First-principles data

Task: estimate the HSE06 result for tetragonal TiPtCu₂ in P4/mmm, #123.
Answer: theoretical bandgap energy 0.00 eV